* ZnCdN12 [P1]: PET-MAD-S 1.6 (machine-learned potential) (remark: doubtful: the cell and its end members may not have kept one structure) enthalpy of mixing ΔH_mix from the C2 end members ZnN6 and CdN6 4.964 meV atom⁻¹